Computed values

Q: What does r2SCAN give for the (001) surface plane of lithium rhodium hydride (Li₃RhH₆) (space group Pnma) (H termination above a half layer of Li and 2 H)?
A: The change in distance of the outermost H atoms from the slab midplane on relaxation is -0.09 angstrom.

Task: estimate the HSE06 result for a nitrogen dopant on an oxygen site (N_{O}) in magnesium niobate (space group Pbcn) (crystallographic site 8d, x/a = 0.24, y/b = 0.38, z/c = 0.42) (remark: further charges may be stable).
Answer: luminescence band width at 300 K for capture of an electron by the defect with charge 0 0.68 eV

Task: estimate the r2SCAN+rVV10 with HSE06 band edges result for interstitial hydrogen (Hᵢ) in niobium sulfide (NbS₄) (space group C2/c).
Answer: (0/-) acceptor level above the valence band 0.24 eV and (0/-) acceptor level below the conduction band 1.37 eV

Task: estimate the r2SCAN+rVV10 result for the (10-1) surface plane of Tm(OH)₂Cl (space group P2₁/m) (Cl (out of OCl) termination above Tm, O (out of OCl) and H, from the bulk band edges) (remark: 4f levels left out).
Answer: valence band maximum below the vacuum level 8.9 eV

Q: What does r2SCAN with HSE06 band edges give for strontium on the yttrium site (Sr_{Y}) in Sr₂YSbO₆ (space group P2₁/c)?
A: The (0/-) acceptor level above the valence band is 1.16 eV and the (0/-) acceptor level below the conduction band is 4.62 eV.

Task: estimate the r2SCAN with HSE06 band edges result for a zirconium dopant on a scandium site (Zr_{Sc}) in calcium ferrite-type strontium scandate (4c site (0.08, 0.25, 0.89), most favorable growth conditions for this defect) (remark: further charges may be stable).
Answer: formation energy (charge +1, Fermi level at VBM) -4.00 eV

Q: What does r2SCAN give for the (100) surface plane of La₂Fe₂Si₂C (space group C2/m) (a half layer of C termination above La)?
A: The E_surf is 1.7 J m⁻².

Q: What does r2SCAN give for the (110) surface plane of silver magnesium indium sulfide (AgMg₂InS₄) (space group I-42m) (Mg₂S₂ termination above AgInS₂, from the bulk band edges)?
A: The valence band maximum below the vacuum level is 6.3 eV.

Task: estimate the r2SCAN result for the (001) surface plane of Mg₅Zn₂ intermetallic (space group C2/c) (Mg termination above Zn).
Answer: E_surf 0.9 J m⁻²

Task: estimate the r2SCAN result for the (110) surface plane of TbPdGa₂ intermetallic (space group Cmcm) (Tb termination above Pd).
Answer: change in distance of the outermost Tb atoms from the slab midplane on relaxation -0.24 angstrom

Task: estimate the HSE06 result for a missing boron atom (V_{B}) in Sr₂BN₂F (space group Pnma).
Answer: (-/3-) transition level above the valence band 3.74 eV and (-/3-) transition level below the conduction band 0.00 eV

Q: What does HSE06 give for interstitial hydrogen (Hᵢ) in IrPTe (space group Pbca)?
A: The (+/-) transition level above the valence band is 1.07 eV and the (+/-) transition level below the conduction band is 0.46 eV.